Computed values

With HSE06+D3, we obtain for nitrogen(IV) oxide (NO$_{2}$) in P-1 (remark: doubtful) a mean electron effective mass of 2.72 electron masses. With r²SCAN, we obtain for LuSc$_{3}$C$_{3}$ in Cc a mean electron effective mass of 0.21 electron masses. With vdW-DF3-opt2, we obtain for Ca$_{3}$ZnO$_{4}$ in Amm2 a mean electron effective mass of 0.40 electron masses. With r²SCAN+rVV10, we obtain for lead sulphide (PbS) in P6$_{3}$mc a mean electron effective mass of 0.20 electron masses. Experiment gives PbS (Fm-3m) an electron mass of 0.1 m_e. Calculations on YBiO2Te in P21/m with WC yield a mean electron effective mass of 0.83 electron masses. Calculations on C$_{4}$H$_{10}$F$_{4}$GeS$_{2}$ in P2$_{1}$/c (at 6 GPa) with r²SCAN+rVV10 yield a mean electron effective mass of 1.53 electron masses. With TASK, we obtain for PbH$_{3}$Cl in Cmc2$_{1}$ a mean electron effective mass of 0.64 electron masses. With r²SCAN, we obtain for BeHg$_{3}$S$_{4}$ in P-43m a mean electron effective mass of 0.11 electron masses. With rev-vdW-DF2, we obtain for dimorphite (tetraarsenic trisulfide) (at 2 GPa) a mean electron effective mass of 0.70 electron masses. With HSE06+D3, we obtain for C5H9I4Hg2NO2 in P1 a mean electron effective mass of 0.88 electron masses. With HSE, we obtain for trilithium vanadate (Li$_{3}$VO$_{4}$) in P2/c a mean electron effective mass of 3.04 electron masses. Calculations on Cu$_{4}$Sc$_{4}$Se$_{7}$S in Imm2 (using the Cu$_{4}$In$_{4}$Se$_{7}$S cell parameters) with WC (remark: doubtful) yield a mean electron effective mass of 1.20 electron masses.